Simulation summary

crystal  space group  theory  electronic dielectric constant  ε0 − ε∞  optical refractive index  birefringence δ  sub-bandgap reflectance  electronic polarisability [Å³ per formula unit]
monoclinic SrZrV₂O₈  C2/m  r²SCAN  3.67  11.9  1.91  0.108  0.098  20.8
monoclinic AgBO₂  C2/m  r²SCAN  3.52  3.23  1.88  0.082  0.093  5.35